{"compound": "orthorhombic BaScCuSe3 (barium scandium copper selenide)", "space_group": "No. 63", "system": "Cl on the Se site (4-fold site), substituted fraction x = 1/18", "method": "r2SCAN meta-GGA", "substitutional energy [eV]": 0.33}
{"compound": "Ta2WTeS5", "space_group": "Cm", "method": "rev-vdW-DF2", "remark": "doubtful: the cell and its end members may not have kept one structure", "ΔH_mix relative to Ta2WTe6 (C2/m) and Ta2WS6 (C2/m) [meV per atom]": -3.662}
{"compound": "tetragonal Ti5Se4 (titanium selenide)", "space_group": "No. 87", "method": "DFT-LDA", "density of states within about 0.4 eV of the Fermi energy [states/eV per atom]": 0.791}
{"compound": "monoclinic Cs4IrO4 (cesium iridium oxide)", "space_group": "No. 12", "system": "(010)-oriented surface, 13.3 Å thick film", "method": "GGA-PBEsol", "net spin moment [μB/atom]": 0.33}
{"compound": "Cs2TaBr6", "space_group": "P-3m1", "system": "(0001) surface, 18.8 Å film", "method": "DFT-LDA", "density of states within about 0.2 eV of the Fermi energy [states/eV per atom]": 1.102}
{"compound": "monoclinic La4Te2SeS", "space_group": "No. 10", "method": "r2SCAN meta-GGA", "cell volume per atom [Å3/atom]": 30.5}
{"compound": "hexagonal Cs3AuO (cesium auride oxide)", "space_group": "No. 194", "system": "(10-10)-oriented surface, 13.4 Å thick film", "method": "GGA-PBEsol", "VBM depth below vacuum [eV]": 3.16}
{"compound": "monoclinic Tl2LiSbCl6", "space_group": "No. 12", "system": "Sn on the Sb site, substituted fraction x = 1/4", "method": "HSE06 hybrid DFT", "unit-cell parameter a [Å]": 12.64, "lattice constant b [Å]": 7.320, "cell length c [Å]": 7.399, "mean dopant-site bond length (CN = 6) [Å]": 2.615, "lattice volume change on a per-atom basis [%]": -0.430}
{"compound": "Cu2Co2TiSnSe8", "space_group": "C2/m", "method": "PET-OMat-S (machine-learned potential)", "formation energy [eV/atom]": -0.43}
{"compound": "monoclinic intermetallic AuAg6In2", "space_group": "No. 12", "method": "r2SCAN meta-GGA", "K0 [GPa]": 97}
{"compound": "intermetallic FePd5", "system": "(010) slab, thickness ≈ 11 Å, Pt substituted for the outermost Pd", "method": "GGA-PBEsol", "avg. NN distance rNN [Å]": 2.645, "thickness between the outermost atoms [Å]": 9.416, "nearest-neighbour separation between a substitutional atom and the host film [Å]": 2.607}
{"compound": "TaCo5Al4", "space_group": "P4/mmm", "system": "(110) surface, 7.9 Å film", "method": "r2SCAN meta-GGA", "surface energy γ [J/m²]": 2.56}
{"compound": "intermetallic CrCo5", "system": "(100) slab, approx. thickness: 7 Å, orientation: {110} (parent cubic basis), substitution: Mn for outermost Co", "method": "GGA-PBEsol", "remark": "doubtful", "computed electronic band gap [eV]": 0.00}
{"compound": "orthorhombic ZrMoGe (zirconium molybdenum germanide)", "space_group": "No. 62", "system": "(001)-oriented surface, 4.1 Å thick film", "method": "vdW-DF2", "remark": "doubtful: it includes the strain energy of another functional's geometry", "surface energy γ [J/m²]": 1.66}
{"compound": "orthorhombic intermetallic FePd3Cu", "space_group": "No. 63", "system": "(100)-oriented surface, 7.8 Å thick film", "method": "r2SCAN+rVV10", "net spin moment [μB/atom]": 0.87}
{"compound": "Ba2LaRh", "space_group": "P4/nmm", "method": "PET-MAD-S 1.6 (machine-learned potential)", "cell volume per atom [Å3/atom]": 41.9}
{"compound": "tetragonal BaSn2Ge2 (barium tin germanide)", "space_group": "No. 139", "method": "r2SCAN+SOC", "density of states within about 0.4 eV of the Fermi energy [states/eV per atom]": 0.356}
{"compound": "rutile NiF2", "space_group": "P42/mnm", "system": "Cu substituting for Ni, 1 in 8", "method": "r2SCAN+rVV10", "substitutional energy [eV]": 1.41}
{"compound": "monoclinic Na2CN2 (disodium cyanamide)", "space_group": "No. 12", "system": "(100)-oriented surface, 7.1 Å thick film", "method": "SOGGA", "VBM depth below vacuum [eV]": 3.87}
{"compound": "hexagonal MgY2N (magnesium yttrium nitride)", "space_group": "No. 194", "system": "Co on the Mg site, substituted fraction x = 1/8", "method": "r2SCAN+rVV10", "remark": "doubtful: it includes the strain energy of another functional's geometry", "substitutional energy [eV]": 1.07}
{"compound": "orthorhombic PtGeTe", "space_group": "No. 29", "system": "neutral Pt-on-Ge antisite, calculated in a cell of 24 atoms", "method": "r2SCAN meta-GGA", "computed gap between the highest occupied and lowest unoccupied levels [eV]": 0.000}
{"compound": "HfCoSi3", "space_group": "Cmmm", "method": "PET-OMat-S (machine-learned potential)", "lowest ω_opt(Γ) (< 0 if imaginary) [cm-1]": 81.02}
{"compound": "tetragonal CaNi4Sb2 (calcium nickel antimonide)", "space_group": "No. 140", "system": "(100)-oriented surface, 7.6 Å thick film", "method": "GGA-PBEsol", "surface energy γ [J/m²]": 1.37}
{"compound": "monoclinic CaNb2O6 (calcium metaniobate)", "space_group": "No. 12", "system": "(010)-oriented surface, 5.7 Å thick film", "method": "MACE-MPA-0 (machine-learned potential)", "surface energy γ [J/m²]": 0.85}